First-principles data

Within DD-PBE0 on HSE06 geometries, the Si_Ga–N_i center in wurtzite GaN (P6_3mc) (charge +1, spin 1/2, about Cs symmetry, nucleus: Ga with 4 N at 1.91 to 1.94 Å, 2.6 Å from the atom with the most spin) (remark: the isotropic part lacks core polarization) is found to have an isotropic ⁶⁹Ga hyperfine coupling a of 110 MHz and an axial ⁶⁹Ga hyperfine coupling b (A∥ = a + 2b) of 17.3 MHz. The Be_Ga–Ca_Ga center in beta-Ga2O3 (C2/m) (charge -1, spin 1/2, on the Ga site with 4 O at a mean 1.84 Å and the Ga site with 6 O at a mean 2.00 Å, about C1 symmetry, nucleus: Ga with 6 O at 1.92 to 2.06 Å, 2.06 Å from the atom with the most spin) was studied in HSE06 (remark: the isotropic part lacks core polarization), where its isotropic ⁶⁹Ga hyperfine coupling a equals -48.0 MHz and its axial ⁶⁹Ga hyperfine coupling b (A∥ = a + 2b) equals 0.42 MHz. Within r²SCAN on HSE06 geometries, Be on Ga's site next to O on As's site in zinc-blende GaAs (F-43m) (charge -1, spin 1/2, about Cs symmetry, nucleus: Ga with 3 As at 2.46 Å, with the most spin) (remark: this charge is never the stable one; the isotropic part lacks core polarization; in a test radical the isotropic part was over 25% off the all-electron value) is found to have an isotropic ⁶⁹Ga hyperfine coupling a of 1771 MHz and an axial ⁶⁹Ga hyperfine coupling b (A∥ = a + 2b) of 79.4 MHz.